{"compound": "ZrTe5 (zirconium pentatelluride)", "space_group": "No. 63", "system": "under +0.75% shear between [001] and [010]", "method": "MACE-MPA-0+D3(BJ) (machine-learned potential)", "energy relative to the unstrained structure [meV/atom]": 0.011, "shear stress [GPa]": 0.015}